the gas-phase dissociation WCl5(NCMe)⁻ → WCl4(NCMe) + Cl⁻, NCMe: acetonitrile / ωB97M-V//ωB97X-D3(BJ) (remark: not checked against measurements) / dissociation energy at 0 K: 2.08 eV
Sn_2 cluster on α-cristobalite SiO2(101) with 4.9 single silanols per nm², lowest-lying isomer found, unreacted with the support / r2SCAN+rVV10 (remark: this method missed its lab check) / binding energy per atom against isolated adatoms (positive if bound): 0.82 eV / energy to detach one atom as an isolated adatom: 1.64 eV / binding energy per atom against free atoms (positive if bound): 1.59 eV
Ag at the Σ7 (111) twist grain boundary in fcc Cu, substitutional solute on the Cu site, 0.86 atoms nm⁻² / r²SCAN (remark: the solute changed the boundary's structure) / shortest Ag-Cu distance: 2.43 Å / Bader charge of the Ag solute: -0.12 e / expansion normal to the boundary, relative to the clean one: 0.03 Å
reaction ZrI4* + H* → ZrI3* + HI* on Si-terminated ZrSi2(021) (axes c < a < b) / rev-vdW-DF2 (remark: this method missed its lab check; the saddle is mainly another motion than the bond's breaking) / activation barrier from the separately adsorbed reactants: 1.87 eV
NbC (Fm-3m), Mo on Nb's site / r²SCAN (remark: not checked against measurements) / solution energy (against bulk Mo and bulk Nb): 1.59 eV
nickel monosilicide (No. 62), Si vacancy / PBEsol + defect scattering theory (remark: not checked against measurements) / residual resistivity in the dilute limit (averaged over directions): 12.3 μΩ cm per at.%
amorphous oxide with a metal composition of In:Ga:Zn = 1:2:1, metal atom (of those within 4 Å) whose 1s level changes most at interstitial H (charge +1) / HSE06 ΔSCF on r2SCAN geometries (remark: not checked against measurements; a learned potential made the glass; without the cell's charged background, about 0.2 eV higher per unit of positive charge; some sites include a lasting rearrangement of the glass) / core-level Ga 2p binding-energy shift (relative to its element's mean in the defect-free film, mean over 5 sites where that is Ga): 0.14 eV / core-level Ga 2p binding-energy shift (relative to its element's mean in the defect-free film, lowest of 5 sites where that is Ga): -0.25 eV / core-level Ga 2p binding-energy shift (relative to its element's mean in the defect-free film, highest of 5 sites where that is Ga): 0.86 eV / core-level In 3d binding-energy shift (relative to its element's mean in the defect-free film, mean over 5 sites where that is In): 0.24 eV / core-level In 3d binding-energy shift (relative to its element's mean in the defect-free film, lowest of 5 sites where that is In): 0.02 eV / core-level In 3d binding-energy shift (relative to its element's mean in the defect-free film, highest of 5 sites where that is In): 0.43 eV
Si3N4, recoiling Si atom, β-Si3N4 structure, bonded to 4 N, 182-atom cell at 0 K, kicked about 3° off [-1010], 55° from pointing at a bonded neighbour, on a line that passes 0.9 Å from the N atom 3.2 Å ahead, one trajectory after a recoil of 74 eV / r2SCAN molecular dynamics / kinetic energy of the struck atom (at 37.54 fs): 3.69 eV / kinetic energy of the struck atom (at 54.43 fs): 0.12 eV / kinetic energy of the struck atom (at 83.56 fs): 0.23 eV / kinetic energy of the struck atom (at 123.54 fs): 1.14 eV / kinetic energy of the struck atom (at 184.74 fs): 0.89 eV / kinetic energy of the struck atom (at 275.5 fs): 0.19 eV